DFT results

a-InGaZnO (In:Ga:Zn = 1:1:2), O atom (bonded to 2 In and 1 Ga; 3.26 Å from the defect) at an O vacancy holding two H (charge +2; as one H on metal and a hydroxyl; the missing O was bonded to 1 In, 1 Ga and 2 Zn; nearest metals In at 2.0 Å, Zn at 2.2 Å, Zn at 2.4 Å, Ga at 2.6 Å and Zn at 3.5 Å)
functional: r2SCAN
remark: such values missed their lab check; a learned potential made the glass; includes a lasting rearrangement of the glass; the sign means little, as η is near 1
quadrupole coupling C_Q of ¹⁷O: 3.60 MHz
field-gradient asymmetry η: 0.90

a-InZnO (In:Zn = 1:2), O atom (bonded to 1 In and 3 Zn at 1.96 to 2.18 Å), defect-free, melt-quenched sample 1
functional: r2SCAN with semicore states
remark: such values missed their lab check; a learned potential made the glass
quadrupole coupling C_Q of ¹⁷O: 1.73 MHz

amorphous In-Ga-Zn oxide (In:Ga:Zn = 4:1:1), O atom (bonded to 4 In; 3.18 Å from the defect) at an O vacancy holding two H (charge +2; as one H on metal and a hydroxyl; the missing O was bonded to 4 In; nearest metals In at 2.1 Å, In at 2.2 Å, In at 2.3 Å, In at 2.7 Å and In at 3.6 Å)
functional: r2SCAN
remark: such values missed their lab check; a learned potential made the glass; includes a lasting rearrangement of the glass
quadrupole coupling C_Q of ¹⁷O: -2.47 MHz
field-gradient asymmetry η: 0.79

a-InGaZnO (In:Ga:Zn = 4:2:3), O atom (bonded to 3 In; 2.77 Å from the defect) at an O vacancy (charge 0; the missing O was bonded to 2 In and 2 Ga; nearest metals Ga at 1.5 Å, Ga at 1.9 Å, In at 2.4 Å, In at 2.5 Å and Zn at 3.5 Å)
functional: r2SCAN
remark: such values missed their lab check; a learned potential made the glass; it may ionize in a larger cell
quadrupole coupling C_Q of ¹⁷O: 4.66 MHz
field-gradient asymmetry η: 0.05

low-density amorphous structure of InGaZnO4 at 5.24 grams per cubic centimetre, O atom (bonded to 1 In and 2 Zn; 3.09 Å from the defect) at an O vacancy holding one H (charge -1; as H on metal; the missing O was bonded to 2 Ga and 1 Zn; nearest metals Ga at 1.8 Å, Zn at 2.0 Å, Ga at 2.8 Å, Zn at 3.1 Å and Zn at 3.6 Å)
functional: HSE06 on r2SCAN geometries
remark: such values missed their lab check; a learned potential made the glass; it may ionize in a larger cell; metals trap two of the electrons, and in HSE06 such forms are almost never as stable as charge +1
quadrupole coupling C_Q of ¹⁷O: 4.20 MHz

amorphous In-Ga-Zn oxide (In:Ga:Zn = 3:1:2), O atom (bonded to 2 In and 2 Zn at 1.92 to 2.19 Å), defect-free, quenched sample 5
functional: r2SCAN
remark: such values missed their lab check; a learned potential made the glass
quadrupole coupling C_Q of ¹⁷O: -2.74 MHz
field-gradient asymmetry η: 0.15

amorphous In-Ga-Zn oxide (In:Ga:Zn = 2:1:2), O atom (bonded to 1 In, 1 Ga and 2 Zn; 2.94 Å from the defect) at an O vacancy holding one H (charge -1; as H on metal; the missing O was bonded to 1 In, 1 Ga and 1 Zn; nearest metals Ga at 1.8 Å, Zn at 2.0 Å, In at 2.5 Å, Zn at 3.0 Å and Zn at 3.3 Å)
functional: r2SCAN
remark: such values missed their lab check; a learned potential made the glass; it may ionize in a larger cell; metals trap two of the electrons, and in HSE06 such forms are almost never as stable as charge +1; includes a lasting rearrangement of the glass; the sign means little, as η is near 1
quadrupole coupling C_Q of ¹⁷O: 2.13 MHz
field-gradient asymmetry η: 0.94

a-InZnO (In:Zn = 1:3), O atom (bonded to 1 In and 3 Zn; 2.70 Å from the defect) at interstitial H (charge -1; as a hydroxyl; nearest metals Zn at 2.2 Å, Zn at 2.4 Å, Zn at 2.4 Å, Zn at 2.4 Å and Zn at 2.4 Å)
functional: HSE06 on r2SCAN geometries
remark: such values missed their lab check; a learned potential made the glass; it may ionize in a larger cell; metals trap two of the electrons, and in HSE06 such forms are almost never as stable as charge +1
quadrupole coupling C_Q of ¹⁷O: -0.81 MHz

a-InGaZnO (In:Ga:Zn = 1:4:1), O atom (bonded to 2 Ga and 1 Zn; 2.77 Å from the defect) at an O vacancy (charge 0; the missing O was bonded to 1 In and 2 Ga; nearest metals In at 1.1 Å, Ga at 1.5 Å, Ga at 3.2 Å, Ga at 3.3 Å and Ga at 3.4 Å)
functional: LAK on r2SCAN geometries
remark: such values missed their lab check; a learned potential made the glass; includes a lasting rearrangement of the glass
quadrupole coupling C_Q of ¹⁷O: 5.60 MHz

a-InGaO (In:Ga = 3:1), O atom (bonded to 3 In and 1 Ga; 3.20 Å from the defect) at an O vacancy (charge 0; the missing O was bonded to 3 In and 1 Ga; nearest metals Ga at 1.5 Å, In at 1.8 Å, In at 2.4 Å, In at 3.3 Å and Ga at 3.3 Å)
functional: HSE06 on r2SCAN geometries
remark: such values missed their lab check; a learned potential made the glass
quadrupole coupling C_Q of ¹⁷O: 2.92 MHz

amorphous In-Ga-Zn oxide (In:Ga:Zn = 3:1:1), O atom (of a hydroxyl; neighbours In at 2.24 Å (which has 5 O), In at 2.33 Å (6 O), In at 2.37 Å (6 O), Zn at 2.49 Å (5 O); H at 0.972 Å; 0.97 Å from the defect) at interstitial H (charge +1; as a hydroxyl; nearest metals Zn at 2.5 Å, In at 2.7 Å, Zn at 2.7 Å, In at 2.8 Å and Zn at 2.8 Å)
functional: HSE06 on r2SCAN geometries
remark: such values missed their lab check; a learned potential made the glass
quadrupole coupling C_Q of ¹⁷O: -6.89 MHz
field-gradient asymmetry η: 0.21

a-InGaO (In:Ga = 1:5), O atom (bonded to 2 In and 2 Ga at 1.95 to 2.24 Å), defect-free, melt-quenched sample 2
functional: r2SCAN with semicore states
remark: such values missed their lab check; a learned potential made the glass
quadrupole coupling C_Q of ¹⁷O: 2.95 MHz